Calculations on TaEuO4 (#88) (U: 5, valence: 3) with r2SCAN+U, with Eu³⁺ and U = 5 eV yield a position of the highest occupied 4f level (r2SCAN+U) of -3.4 eV and a lowest empty 4f level in r2SCAN+U of 2.3 eV.
With r2SCAN+U, with Yb²⁺ and U = 5 eV, we obtain for YbLiSb (#216) (U: 5, valence: 2) a position of the highest occupied 4f level (r2SCAN+U) of 0.6 eV.